First-principles data

r²SCAN+U+rVV10 gives Cs1 F4 Mn1 (R-3) a ρ of 4.11 g/cm³.
r2SCAN predicts that C2 Ni6 V3 (I4/mmm) has a heat of formation of -0.19 eV/atom.
r²SCAN+U gives F6 Ge2 Mn1 (P42/m) a heat of formation of -2.44 eV/atom.
r2SCAN gives β-V2O5 (P21/m) a high-frequency dielectric constant ε_∞ (r2SCAN) of 6.11. Experiment gives V2O5 (Pmmn) an electronic permittivity of 4.